Computed values

With PBEsol on r2SCAN geometries, we obtain for slip by 1/2[1-10] on (111) in InAs [F-43m] (in the shuffle set, under 2% compressive biaxial strain in the plane) (remark: not checked against measurements) a γus (normal relaxation only) of 688 mJ/m².
Calculations on shear displacement of 1/2[1-10] across the (111) slip plane in cadmium(II) telluride [F-43m] (shuffle-type slip, both in-plane axes shortened by 2%) with r2SCAN (remark: not checked against measurements) yield a γus (normal and lateral relaxation) of 371 mJ/m² and a position of the unstable stacking fault as a fraction of the slip vector (normal and lateral relaxation) of 0.5.
With RPBE on r2SCAN geometries, we obtain for shear displacement of 1/2[1-10] across the (110) slip plane in hafnium(III) nitride [Fm-3m] (3% compressive strain normal to the plane, including the work done against the constant normal stress) (remark: not checked against measurements) a γus (normal relaxation only) of 1794 mJ/m².
Calculations on shear displacement of 1/6[11-2] across the (111) slip plane in zinc monoselenide [F-43m] (glide set, ε⊥ = −3% (tension positive), work against the corresponding fixed normal stress included) with r2SCAN (remark: not checked against measurements) yield a γus (normal relaxation only) of 822 mJ/m², a position of the unstable stacking fault as a fraction of the slip vector (normal relaxation only) of 0.5, a theoretical shear strength from the maximum slope of the γ-surface slip path, with relaxation only perpendicular to the slip plane of 11.79 GPa and a GSFE at full slip (normal relaxation only) of 29.1 mJ/m².
With PBEsol on r2SCAN geometries, we obtain for slip by 1/2[1-10] on (111) in AlAs [F-43m] (in the shuffle set, with 2×10²⁰ free holes per cm³) (remark: not checked against measurements) a γus (normal and lateral relaxation) of 900 mJ/m².
Calculations on shear displacement of 1/6[11-2] across the (111) slip plane in gallium monophosphide [F-43m] (glide set, n = 10×10²⁰ cm⁻³) with PBEsol on r2SCAN geometries (remark: not checked against measurements) yield a γus (normal relaxation only) of 1371 mJ/m² and a GSFE at full slip (normal relaxation only) of 25.1 mJ/m².
Calculations on slip by 1/2[1-10] on (111) in InP [F-43m] (in the shuffle set, with 2×10²⁰ free holes per cm³) with r2SCAN (remark: not checked against measurements) yield a γus (normal relaxation only) of 1012 mJ/m², a position of the unstable stacking fault as a fraction of the slip vector (normal relaxation only) of 0.5 and a theoretical shear strength from the maximum slope of the γ-surface slip path, with relaxation only perpendicular to the slip plane of 8.15 GPa.
With LDA on r2SCAN geometries, we obtain for slip by [1-10] on (001) in TaP [I41md] (between atomic planes 1.90 Å apart) (remark: not checked against measurements) a γus (normal relaxation only) of 1962 mJ/m².
Calculations on slip by 1/6[11-2] on (111) in Au [Fm-3m] (under 3% compressive strain along the plane's normal, counting the work against that constant stress) with RPBE on r2SCAN geometries (remark: not checked against measurements) yield a γus (normal relaxation only) of 128 mJ/m² and a GSFE at full slip (normal relaxation only) of 55.9 mJ/m².
Calculations on shear displacement of 1/2[1-10] across the (111) slip plane in gallium monoarsenide [F-43m] (slip between the closely spaced atomic planes (glide set)) with LDA on r2SCAN geometries (remark: not checked against measurements) yield a γus (normal and lateral relaxation) of 1362 mJ/m².
Calculations on slip by 1/2[1-11] on (110) in Mo [Im-3m] (under 3% tensile strain along the plane's normal, counting the work against that constant stress) with r2SCAN (remark: not checked against measurements) yield a γus (normal relaxation only) of 1327 mJ/m², a position of the unstable stacking fault as a fraction of the slip vector (normal relaxation only) of 0.5 and a theoretical shear strength from the maximum slope of the γ-surface slip path, with relaxation only perpendicular to the slip plane of 16.12 GPa.
Calculations on shear displacement of 1/2[1-10] across the (111) slip plane in carbon [Fd-3m] (shuffle plane, p-type with a carrier density of 2×10²⁰ cm⁻³) with LDA on r2SCAN geometries (remark: not checked against measurements) yield a γus (normal relaxation only) of 9986 mJ/m².
Calculations on shear displacement of 1/3[-12-10] across the (10-10) slip plane in osmium [P63/mmc] with PBEsol on r2SCAN geometries (remark: not checked against measurements; the true top may lie between two points) yield a γus (normal and lateral relaxation) of 1527 mJ/m².
Calculations on shear displacement of 1/3[-12-10] across the (10-10) slip plane in zinc monoxide [P63mc] (cut between planes with d = 1.87 Å, hole carrier density 2×10²⁰ cm⁻³) with r2SCAN (remark: not checked against measurements) yield a γus (normal relaxation only) of 1151 mJ/m², a position of the unstable stacking fault as a fraction of the slip vector (normal relaxation only) of 0.5 and a theoretical shear strength from the maximum slope of the γ-surface slip path, with relaxation only perpendicular to the slip plane of 12.06 GPa.
With PBEsol on r2SCAN geometries, we obtain for shear displacement of 1/6[11-2] across the (111) slip plane in aluminium antimonide [F-43m] (glide set, p = 2×10²⁰ cm⁻³) (remark: not checked against measurements) a γus (normal relaxation only) of 1018 mJ/m² and a GSFE at full slip (normal relaxation only) of 19.7 mJ/m².
Calculations on slip on (10-10) with slip vector [0001] in aluminium nitride [P63mc] (interplanar spacing 1.79 Å at the slip plane) with HSE06 on r2SCAN geometries (remark: not checked against measurements; a relaxation didn't converge; the crystal came apart on this path, so it's no barrier to slip) yield a γus (normal relaxation only) of 5327 mJ/m².
With LDA on r2SCAN geometries, we obtain for shear displacement of 1/3[-12-10] across the (10-10) slip plane in yttrium [P63/mmc] (remark: not checked against measurements) a γus (normal relaxation only) of 171 mJ/m².
With RPBE on r2SCAN geometries, we obtain for slip by 1/2[110] on (001) in Cu3Pd [Pm-3m] (between atomic planes 1.84 Å apart) (remark: not checked against measurements) a γus (normal relaxation only) of 698 mJ/m² and a GSFE at full slip (normal relaxation only) of -34.4 mJ/m².
With LDA on r2SCAN geometries, we obtain for shear displacement of 1/6[11-2] across the (111) slip plane in aluminium [Fm-3m] (2% in-plane biaxial tension (strain)) (remark: not checked against measurements) a γus (normal relaxation only) of 178 mJ/m² and a GSFE at full slip (normal relaxation only) of 134 mJ/m².
With r2SCAN, we obtain for shear displacement of 1/6[11-2] across the (111) slip plane in Au1 Cu3 [Pm-3m] (interplanar spacing at the slip plane 2.22 Å, 3% tensile strain normal to the slip plane, work against the constant normal stress included) (remark: not checked against measurements) a γus (normal relaxation only) of 152 mJ/m², a position of the unstable stacking fault as a fraction of the slip vector (normal relaxation only) of 0.63, a theoretical shear strength from the maximum slope of the γ-surface slip path, with relaxation only perpendicular to the slip plane of 2.45 GPa and a GSFE at full slip (normal relaxation only) of 141 mJ/m².
Calculations on shear displacement of 1/3[-12-10] across the (10-10) slip plane in hafnium metal [P63/mmc] (2% in-plane biaxial tension (strain)) with r2SCAN (remark: not checked against measurements) yield a γus (normal and lateral relaxation) of 465 mJ/m² and a position of the unstable stacking fault as a fraction of the slip vector (normal and lateral relaxation) of 0.61.
With LDA on r2SCAN geometries, we obtain for shear displacement of 1/2[1-10] across the (111) slip plane in platinum dialuminide [Fm-3m] (interplanar spacing 1.71 Å at the slip plane) (remark: not checked against measurements) a γus (normal relaxation only) of 1377 mJ/m².
Calculations on slip by 1/2[1-10] on (110) in ZrN [Fm-3m] (under 2% compressive biaxial strain in the plane) with RPBE on r2SCAN geometries (remark: not checked against measurements) yield a γus (normal relaxation only) of 1310 mJ/m².
With RPBE on r2SCAN geometries, we obtain for slip by [001] on (100) in NiAl [Pm-3m] (remark: not checked against measurements) a γus (normal relaxation only) of 1320 mJ/m².
With HSE06 on r2SCAN geometries, we obtain for slip by 1/2[1-10] on (111) in BAs [F-43m] (in the shuffle set, with 2×10²⁰ free electrons per cm³) (remark: not checked against measurements) a γus (normal relaxation only) of 3226 mJ/m².
Calculations on shear displacement of 1/6[11-2] across the (111) slip plane in boron nitride [F-43m] (glide set, n = 2×10²⁰ cm⁻³) with HSE06 on r2SCAN geometries (remark: not checked against measurements) yield a γus (normal relaxation only) of 3662 mJ/m² and a GSFE at full slip (normal relaxation only) of 219 mJ/m².
With PBEsol on r2SCAN geometries, we obtain for slip on (11-20) with slip vector [0001] in hafnium diboride [P6/mmm] (interplanar spacing 1.57 Å at the slip plane) (remark: not checked against measurements) a γus (normal and lateral relaxation) of 3701 mJ/m².
With LDA on r2SCAN geometries, we obtain for slip by 1/2[1-10] on (110) in AlP [F-43m] (remark: not checked against measurements) a γus (normal and lateral relaxation) of 1448 mJ/m².
Calculations on shear displacement of 1/3[2-1-10] across the (0001) slip plane in carborundum [P63mc] (4H stacking, shuffle-type plane, 10×10²⁰ valence-band holes per cubic centimetre) with LDA on r2SCAN geometries (remark: not checked against measurements) yield a γus (normal relaxation only) of 3929 mJ/m².
With LDA on r2SCAN geometries, we obtain for shear displacement of 1/2[1-10] across the (111) slip plane in elemental silicon [Fd-3m] (slip between the closely spaced atomic planes (glide set)) (remark: not checked against measurements) a γus (normal and lateral relaxation) of 1772 mJ/m².
With r2SCAN, we obtain for slip on (001) with slip vector [010] in nickel monogermanide [Pnma] (interplanar spacing at the slip plane 1.00 Å, lattice parameters b < a < c) (remark: not checked against measurements) a γus (normal relaxation only) of 1592 mJ/m², a position of the unstable stacking fault as a fraction of the slip vector (normal relaxation only) of 0.5 and a theoretical shear strength from the maximum slope of the γ-surface slip path, with relaxation only perpendicular to the slip plane of 16.04 GPa.
Calculations on shear displacement of 1/3[2-1-10] across the (0001) slip plane in elemental ruthenium [P63/mmc] with PBEsol on r2SCAN geometries (remark: not checked against measurements) yield a γus (normal and lateral relaxation) of 1033 mJ/m².